DFT results

[WC] AuZn2 [I4/mmm], on the lattice of AuCu2: average DOS within approximately ±0.2 eV of the Fermi level = 0.197 states/eV per atom, average v_F = 12.44 10⁵ m/s
[DFT (PBE)] monoclinic Ti₂IrPdSi₄ [Pm], +1.5% [010] uniaxial strain: average DOS within approximately ±0.2 eV of the Fermi level = 0.556 states/eV per atom, energy relative to the unstrained structure = 1.039 meV per atom, stress along the uniaxial loading direction (positive for tension) = 1.603 GPa